With r²SCAN ΔSCF on r²SCAN+rVV10 geometries, we obtain for a Si atom (bonded to 2 N and 2 C) of intact adsorbed SiMe2(NMe2)2 on Ir(111) (clean surface) (adsorbed at an areal density of 0.98/nm²) (remark: not checked against measurements; the hole is probably overscreened in this small cell) a core-level Si 2p3/2 binding-energy shift (relative to Si bonded to 2 N and 2 C in gaseous SiMe2(NMe2)2, after adding the adsorbate-free surface's work function) of 1.41 eV and a final-state (screening) part of the Si 2p3/2 shift (relative to Si bonded to 2 N and 2 C in gaseous SiMe2(NMe2)2, after adding the adsorbate-free surface's work function) of -1.89 eV.
With HSE06 ΔSCF on r²SCAN+rVV10 geometries, we obtain for a Si atom (in Cl4Si2; bonded to Cl and Si, and to O of the surface) of the adsorbed product of the step O-Si(SiCl3)Cl2* + H → O-Si(SiCl3)Cl* + HCl (earlier: Si2Cl6 binds at O-H and loses Cl as HCl; SiCl3 = trichlorosilyl) on α-cristobalite SiO2(101) with 4.9 single silanols per nm² (coverage 0.61 per nm²) (remark: not checked against measurements; the product may have lower forms) a core-level Si 2p3/2 binding-energy shift (relative to Si bonded to 3 Cl and Si in gaseous Si2Cl6) of -1.42 eV.
With RPBE ΔSCF on r²SCAN+rVV10 geometries, we obtain for a Si atom (in SiH; bonded to H, and to 2 Ru of the surface) of reacted SiH3 (split into SiH (on Ru) and 2 × H (on Ru)) on bare, unpassivated (110) RuAl (adsorbed at an areal density of 1.00/nm²) (remark: not checked against measurements; other products may be lower) a core-level Si 2p3/2 binding-energy shift (relative to Si bonded to 4 H in gaseous SiH4, after adding the adsorbate-free surface's work function) of -3.26 eV.
Calculations on a Si atom (bonded to 4 F) of intact adsorbed SiF4 on bare, unpassivated (10-10) AlN (adsorbed at an areal density of 1.08/nm²) with r²SCAN ΔSCF on r²SCAN+rVV10 geometries (remark: not checked against measurements; at best metastable, as a reacted form is lower; less sure, as electrons probably drifted into a level that the hole pulls down) yield a core-level Si 2p3/2 binding-energy shift (relative to Si bonded to 4 F in gaseous SiF4) of -0.20 eV and a final-state (screening) part of the Si 2p3/2 shift (relative to Si bonded to 4 F in gaseous SiF4) of -1.89 eV.
Calculations on a Si atom (in Cl3Si; bonded to 3 Cl, and to Ge of the surface) of reacted SiCl4 (split into Cl3Si (on Ge) and Cl (on Ge)) on p(2×2) asymmetric-dimer reconstruction of clean Ge(100) (adsorbed at an areal density of 0.78/nm²) with r²SCAN ΔSCF on r²SCAN+rVV10 geometries (remark: not checked against measurements; other products may be lower) yield a core-level Si 2p3/2 binding-energy shift (relative to Si bonded to 4 Cl in gaseous SiCl4) of -3.12 eV, an initial-state part of the Si 2p3/2 shift (relative to Si bonded to 4 Cl in gaseous SiCl4) of -0.95 eV and a final-state (screening) part of the Si 2p3/2 shift (relative to Si bonded to 4 Cl in gaseous SiCl4) of -2.17 eV.
Calculations on a Si atom (bonded to H and 3 C) of intact adsorbed SiHMe3 on Mo(110)-(2×1)-O (θ = 1/2, 3-fold hollow sites) (adsorbed at an areal density of 0.89/nm²) with PBEsol ΔSCF on r²SCAN+rVV10 geometries (remark: not checked against measurements; at best metastable, as a reacted form is lower) yield a core-level Si 2p3/2 binding-energy shift (relative to Si bonded to H and 3 C in gaseous SiHMe3, after adding the adsorbate-free surface's work function) of -0.63 eV.
Calculations on a Si atom (bonded to O and 3 C) of intact adsorbed SiMe3(OMe) on W(110) (clean surface) (adsorbed at an areal density of 0.88/nm²) with PBEsol ΔSCF on r²SCAN+rVV10 geometries (remark: not checked against measurements; the hole is probably overscreened in this small cell) yield a core-level Si 2p3/2 binding-energy shift (relative to Si bonded to O and 3 C in gaseous SiMe3(OMe), after adding the adsorbate-free surface's work function) of 0.15 eV.
Calculations on a Si atom (in C5H16NSi2; bonded to N and 2 C, and to Ru of the surface) of reacted SiMe3(NHSiMe3) (split into C5H16NSi2 (on Ru) and CH3 (on Ru)) on Ru(0001) (clean surface) (adsorbed at an areal density of 0.99/nm²) with PBEsol ΔSCF on r²SCAN+rVV10 geometries (remark: not checked against measurements; other products may be lower) yield a core-level Si 2p3/2 binding-energy shift (relative to Si bonded to N and 3 C in gaseous SiMe3(NHSiMe3), after adding the adsorbate-free surface's work function) of -0.58 eV.
With r²SCAN ΔSCF on r²SCAN+rVV10 geometries, we obtain for a Si atom (in ClH2Si; bonded to 2 H and Cl, and to N of the surface) of reacted SiH2Cl2 (split into ClH2Si (on N and Si) and Cl (on Si)) on clean β-Si$_{3}$N$_{4}$(0001) surface (adsorbed at an areal density of 0.67/nm²) (remark: not checked against measurements; the surface is metastable, as it has a lower form; other products may be lower) a core-level Si 2p3/2 binding-energy shift (relative to Si bonded to 2 H and 2 Cl in gaseous SiH2Cl2) of -1.07 eV, an initial-state part of the Si 2p3/2 shift (relative to Si bonded to 2 H and 2 Cl in gaseous SiH2Cl2) of 0.37 eV and a final-state (screening) part of the Si 2p3/2 shift (relative to Si bonded to 2 H and 2 Cl in gaseous SiH2Cl2) of -1.44 eV.
With HSE06 ΔSCF on r²SCAN+rVV10 geometries, we obtain for a Si atom (bonded to 4 Cl, and to O of the surface) of intact adsorbed SiCl4 on (-111)-oriented monoclinic HfO$_{2}$ after surface hydroxylation (2.3 × 10¹⁴ terminal and 2.3 × 10¹⁴ bridging OH groups/cm²) (adsorbed at an areal density of 0.76/nm²) (remark: not checked against measurements; at best metastable, as a reacted form is lower) a core-level Si 2p3/2 binding-energy shift (relative to Si bonded to 4 Cl in gaseous SiCl4) of -1.30 eV.
Calculations on a Si atom (in ClH2Si; bonded to 2 H and Cl, and to Ti of the surface) of reacted SiH2Cl2 (split into ClH2Si (on Ti) and Cl (on Ti)) on bare, unpassivated (100) TiN (adsorbed at an areal density of 0.86/nm²) with PBEsol ΔSCF on r²SCAN+rVV10 geometries (remark: not checked against measurements; other products may be lower) yield a core-level Si 2p3/2 binding-energy shift (relative to Si bonded to 2 H and 2 Cl in gaseous SiH2Cl2, after adding the adsorbate-free surface's work function) of -5.67 eV.
Calculations on a Si atom (in H7NSi3; bonded to 3 H and N) of reacted trisilylamine (split into H7NSi3 (on Co and Si), H (on Co) and H (on Co and Si)) on pristine CoSi$_{2}$(111) terminated by a complete Si–Co–Si triple layer (adsorbed at an areal density of 0.91/nm²) with r²SCAN ΔSCF on r²SCAN+rVV10 geometries (remark: not checked against measurements; other products may be lower) yield a core-level Si 2p3/2 binding-energy shift (relative to Si bonded to 3 H and N in gaseous SiH3(NSi2H6), after adding the adsorbate-free surface's work function) of -0.83 eV, an initial-state part of the Si 2p3/2 shift (relative to Si bonded to 3 H and N in gaseous SiH3(NSi2H6), after adding the adsorbate-free surface's work function) of 1.18 eV and a final-state (screening) part of the Si 2p3/2 shift (relative to Si bonded to 3 H and N in gaseous SiH3(NSi2H6), after adding the adsorbate-free surface's work function) of -2.01 eV.